At the r²SCAN level, Th3AsN3 [No. 12] shows a theoretical band gap of 1.32 eV. According to r²SCAN, MgNi3N [No. 221] has a net moment of 0.00 μB/atom.